Simulation summary

* In4AlPSb4 (Imm2): PET-OMAD-S (machine-learned potential) formation energy -0.10 eV per atom
* Ta2Si (I4/mcm), Mo substituting for Ta, 1 in 16: DFT-r2SCAN ΔE_sub 0.47 eV
* MgPd5Ag4 (P4/mmm), (101) surface, 9.3 Å film: DFT-PBEsol DOS within ~0.2 eV of EF 0.429 states/eV per atom
* CaIrO3, (001) film, about 10 Å thick: DFT-PBEsol workfunction 4.51 eV